Simulation summary

Crystal & Symmetry & System & Theory & Remark & Result & experiment \\
\hline
CdF6Na3 & #146 & - & DFT-r2SCAN & - & volume 14.0 Å³/atom & - \\
MgSi4Y2Zn3 & #69 & - & DFT-PBEsol & - & volume 17.6 Å³/atom & - \\
Ga2O3 & #60 & +1% axial strain in the [001] direction & DFT-HSE06 & without LO-TO splitting & highest zone-center phonon frequency 729 cm-1 & unstrained Ga2O3 (β, C2/m): highest zone-centre phonon 766.7 cm⁻¹ (298 K, Ag(10), highest Raman-active mode) \\
AgAlTe2 & #115 & - & mBEEF & - & formation energy -0.46 eV/atom & - \\
Cu2SrTe2 & #139 & - & DFT-HSE06 & - & calculated smallest direct gap 1.249 eV & - \\
Cu3MgNi2 & #191 & - & r2SCAN+rVV10 & - & volume 12.9 Å³/atom & - \\
Nb2RhV & #123 & under biaxial strain of +4.5% in the (001) plane & DFT-r2SCAN & - & lowest optical phonon at the zone centre (negative if imaginary) 104.3 cm⁻¹ & - \\
CuGaTe2 & #8 & - & BEEF-vdW & - & calculated band gap 0.00 eV & CuGaTe2 (phase not stated): band gap 1.23 eV (298 K, direct) \\
AlFe2Ge & #123 & - & OFR2 & - & density of states within about 0.4 eV of the Fermi level 0.860 states/eV per atom; spin polarisation near the Fermi level -17.67 %; largest spin moment on one atom 0.137 μB; energy of mixing from FeAl and FeGe in the Pm-3m structure -65.64 meV/atom & - \\
BiI2SbTe2 & #6 & - & rVV10 & - & hole mass (harmonic mean over directions) 0.565 m_e; shear modulus (Hill average) 12.81 GPa; Young's modulus (Hill average) 32.73 GPa; Poisson's ratio (Hill average) 0.277 & - \\
I6K2LaRb & #146 & - & DFT-PBEsol & - & volume 49.5 Å³/atom & - \\
CaLi4Sb2 & #166 & - & DFT-PBEsol & - & calculated band gap 0.62 eV & - \\
HLaSTe & #6 & - & MACE-MPA-0 (machine-learned potential) & - & volume 27.0 Å³/atom & - \\
C2N3Ta2W3 & #156 & - & PET-OMAD-S (machine-learned potential) & - & formation energy -0.61 eV/atom & - \\
Cs2I4Mg & #139 & - & HISS & - & calculated band gap 3.99 eV & - \\
Cs2I4InNa & #10 & under biaxial strain of +3% in the (001) plane & DFT-PBEsol & without LO-TO splitting & highest zone-center phonon frequency 104 cm-1 & - \\
CdMgTe4Zn2 & #111 & - & DFT-HSE06 & - & calculated band gap 2.14 eV & - \\
PtAu3 & P4/mmm & - & DFT (LDA) & - & density of states within about 0.2 eV of the Fermi level 0.405 states/eV per atom; mean Fermi velocity 7.817 10⁵ m/s & - \\
CdO6PtSn2 & #65 & P = 3 GPa & DFT-HSE06 & doubtful & calculated band gap 0.30 eV & - \\
GeSe2SiTh2 & #71 & - & DFT-PBEsol & - & volume 23.1 Å³/atom & - \\
GePt10Si & #2 & - & DFT-r2SCAN & - & lattice constant a 4.877 Å; lattice constant b 5.506 Å; lattice constant c 7.391 Å; density 18.41 g/cm³; mean distance to the nearest neighbour 2.447 Å & - \\
Al3Ca2 & #71 & - & HISS & - & volume 24.7 Å³/atom & - \\
oP10-B4Cr & - & - & SCAN+rVV10 & - & formation energy -0.24 eV/atom & - \\
C2PSV4 & #187 & - & SevenNet-l3i5 (machine-learned potential) & - & bulk modulus 173 GPa & - \\